Simulation summary

Compound; Space group; Case; Method; Result
La3CoSn; Pm-3m; Ir_Co center, substituted fraction x = 1/8; r2SCAN meta-GGA; electronic DOS in a window of about ±0.4 eV centered on the Fermi energy 0.664 states/eV per atom
Ba3MgY3Se8; R-3m; neutral Y vacancy, 30-atom cell; HSE12s; electronic DOS in a window of about ±0.4 eV centered on the Fermi energy 0.232 states/eV per atom
Ir2PdZn4; I4/mmm; -; HSE06 hybrid DFT; electronic DOS in a window of about ±0.4 eV centered on the Fermi energy 0.161 states/eV per atom
Hf3Zr3CoIn2; P-62m; -; r2SCAN meta-GGA; "electronic DOS in a window of about ±0.4 eV centered on the Fermi energy 0.963 states/eV per atom; enthalpy of mixing ΔH_mix from the P-62m end members Zr6CoIn2 and Hf6CoIn2 32.19 meV atom⁻¹"
Fe3Ni20B6; Fm-3m; -; DFT-LDA; "electronic DOS in a window of about ±0.4 eV centered on the Fermi energy 0.777 states/eV per atom; spin polarisation near the Fermi level -24.33 %; largest atomic spin magnetic moment 2.988 μB"
Sc4ZrCu; P4/mmm; -; r2SCAN+rVV10; electronic DOS in a window of about ±0.4 eV centered on the Fermi energy 1.218 states/eV per atom
HfZrNi4; F-43m; neutral Zr vacancy, 24-atom cell; TM; electronic DOS in a window of about ±0.4 eV centered on the Fermi energy 0.822 states/eV per atom
BaNi3Zn2; P6/mmm; Ga substituting for Zn, 25% Ga; HSE06 hybrid DFT; electronic DOS in a window of about ±0.4 eV centered on the Fermi energy 0.341 states/eV per atom
Sr3ScIn12; P4/mmm; neutral V_Sr center (site 2 of 2), 32 atoms/cell; r2SCAN meta-GGA; electronic DOS in a window of about ±0.4 eV centered on the Fermi energy 0.496 states/eV per atom
ordered Ta0.625Nb0.375C; R-3m; N_C center (site 1 of 4), N doping level: 4.17%; HSE06 hybrid DFT; electronic DOS in a window of about ±0.4 eV centered on the Fermi energy 0.270 states/eV per atom
Ta2Si; I4/mcm; -; HSE12; electronic DOS in a window of about ±0.4 eV centered on the Fermi energy 0.377 states/eV per atom
LaFeCoB2; I-4m2; neutral V_B center, 25 atoms/cell; r2SCAN meta-GGA; "electronic DOS in a window of about ±0.4 eV centered on the Fermi energy 0.570 states/eV per atom; spin polarisation near the Fermi level -24.77 %; net spin magnetisation per cell 5.228 μB; largest atomic spin magnetic moment 2.317 μB"